crystal	case	theory	remark	mean net Bader charge on the cations of cation layer 13 [e]	mean net Bader charge on the cations of cation layer 14 [e]	mean net Bader charge on the cations of cation layer 15 [e]	mean net Bader charge on the cations of cation layer 16 [e]	mean net Bader charge on the cations of cation layer 17 [e]
a shorted capacitor of tetragonal (P4mm) PbTiO3 (001) between Pt(001) electrodes	17 cation planes thick, ending in PbO, fcc Pt strained to fit the film, abrupt single-domain model, with Ca in place of all the outermost cations at its top interface, polarized away from the top interface, planes counted from the interface that the polarization points away from	r2SCAN+rVV10	not checked against measurements	1.43	2.30	1.43	2.29	1.18
SrRuO3/t-PbTiO3 (P4mm)/SrRuO3 (001) junction with RuO2-terminated electrodes at zero bias (short circuit)	17 cation planes thick, ending in PbO, cubic perovskite SrRuO3 strained to fit the film, abrupt single-domain model, with Ba in place of all the outermost cations at its top interface, polarized toward the top interface, planes counted from the interface that the polarization points away from	r2SCAN+rVV10	not checked against measurements	1.44	2.32	1.43	2.28	1.55